Simulation summary

| Formula | Space group | Method | V/N [Å³/atom] |
|---|---|---|---|
| Ni$_{4}$AgCuSb$_{2}$ | Pm | PET-OMat-S (machine-learned potential) | 14 |